Simulation summary

harmonic transition-state theory on rev-vdW-DF2 predicts that the reaction Al(CH3)3* → Al(CH3)2* + CH3* on Mo(110) precovered with 5.3 I per nm² (1.12 nm² cell) (remark: this method missed its lab check on clean surfaces' barriers; getting through the layer probably has a higher barrier; DFT didn't follow the whole path; may be too fast, as any rise to the separated fragments isn't counted) has a log10 k<sub>f</sub>(200 °C) in s⁻¹ of 9.1, a log10 k<sub>f</sub>(300 °C) in s⁻¹ of 9.1, a log10 k<sub>f</sub>(400 °C) in s⁻¹ of 9.2 and a log10 of the reactive sticking coefficient at 300 °C, neglecting site blocking by the layer of -3.9. harmonic transition-state theory on rev-vdW-DF2 gives the reaction Rh(EtCp)(chd)* → Rh(chd)* + (EtCp)* on Rh(111) precovered with 10.2 H per nm² (1.57 nm² cell, chd: 1,3-cyclohexadiene) (remark: this method missed its lab check on clean surfaces' barriers; DFT didn't follow the whole path; the saddle is mainly another motion than the bond's breaking; may be too fast, as any rise to the separated fragments isn't counted) a log10 k<sub>f</sub>(200 °C) in s⁻¹ of 7.0, a log10 k<sub>f</sub>(300 °C) in s⁻¹ of 7.9 and a log10 k<sub>f</sub>(400 °C) in s⁻¹ of 8.5. harmonic transition-state theory on optB88-vdW//rev-vdW-DF2 predicts that the reaction Ru(acac)2(CO)2* + O* → Ru(acac)(CO)2* + CH3C(O)2CHC(CH3)O* on Ru(0001) precovered with 7.5 O per nm² (1.59 nm² cell, acac: acetylacetonate) (remark: the same calculation in rev-vdW-DF2 missed its lab check on clean surfaces' barriers; the barrier may be too low, as DFT didn't follow the whole path; DFT didn't follow the whole path; may be too fast, as any rise to the separated fragments isn't counted) has a log10(k<sub>f</sub>/s⁻¹) at 200 °C, per site at unit coverages of -11.5, a log10(k<sub>f</sub>/s⁻¹) at 300 °C, per site at unit coverages of -7.3 and a log10(k<sub>f</sub>/s⁻¹) at 400 °C, per site at unit coverages of -4.2. harmonic transition-state theory on optB88-vdW//rev-vdW-DF2 predicts that the reaction Ir(MeCp)(cod)* → Ir(cod)* + (MeCp)* on Ir(211) precovered with 5.5 H per nm² (1.82 nm² cell, cod: 1,5-cyclooctadiene) (remark: the same calculation in rev-vdW-DF2 missed its lab check on clean surfaces' barriers; an adsorbate's ring lies on the surface, and has nearly left its metal; may be too fast, as any rise to the separated fragments isn't counted) has a log10 k<sub>f</sub>(200 °C) in s⁻¹ of 12.1, a log10 k<sub>f</sub>(300 °C) in s⁻¹ of 12.2 and a log10 k<sub>f</sub>(400 °C) in s⁻¹ of 12.2.